| formula | space group | functional | bulk modulus [GPa] |
|---|---|---|---|
| monoclinic NiPd3Si4 | No. 11 | r²SCAN | 167 |